Calculated properties

1. Ti₃Zn (Pmm2), biaxial ε_∥ = +0.75%, (001) plane: PBEsol maximum distance from Zn to its first-shell neighbors 2.871 Å, lattice strain perpendicular to the (001) planes -0.622 %
2. MgZnW₂O₈ (P2), at p = 8 GPa: PBE maximum distance from Zn to its first-shell neighbors 2.171 Å, dilatation ΔV/V -5.058 %
3. MgZnO2 (Cm), +1% biaxial strain in the (010) plane: PBEsol maximum distance from Zn to its first-shell neighbors 2.004 Å, lattice strain perpendicular to the (010) planes -1.031 %
4. Mg₂Zn₂SeTe₃ (Fmm2): r2SCAN maximum distance from Zn to its first-shell neighbors 2.680 Å
5. ZnWO₄ (P2/c), +2% uniaxial deformation along [010]: PBE maximum distance from Zn to its first-shell neighbors 2.331 Å, mean transverse strain ε_trans -0.504 %
6. Ca₂PtZn (Amm2): PBE maximum distance from Zn to its first-shell neighbors 2.575 Å
7. MgCdZn₂O₄ (Pm), biaxial ε_∥ = -1.6%, (001) plane: PBE maximum distance from Zn to its first-shell neighbors 2.038 Å, lattice strain perpendicular to the (001) planes 1.754 %
8. Zn₂Te₃O₈ (C2/c), biaxial ε_∥ = +1%, (001) plane: PBEsol maximum distance from Zn to its first-shell neighbors 2.183 Å, lattice strain perpendicular to the (001) planes -0.702 %
9. SnZnO₂ (Pm), at p = 2 GPa: PBE+D3(BJ) maximum distance from Zn to its first-shell neighbors 2.120 Å, dilatation ΔV/V -3.542 %
10. MgZn2O3 (Cm), +2% uniaxial strain along [010]: PBE maximum distance from Zn to its first-shell neighbors 2.025 Å, mean transverse strain ε_trans -0.722 %
11. Cu₃Zn₂Al₅ (Cm), -2.4% uniaxial deformation along [001]: PBEsol maximum distance from Zn to its first-shell neighbors 2.745 Å, mean transverse strain ε_trans 0.847 %
12. MnZnSe₂ (C2/m), biaxial ε_∥ = -1%, (001) plane: PBEsol maximum distance from Zn to its first-shell neighbors 2.638 Å, lattice strain perpendicular to the (001) planes 0.968 %